Simulation summary

PBE predicts that V3NiSi4 (R3, no. 146) has a formation energy per atom of -0.4 eV per atom.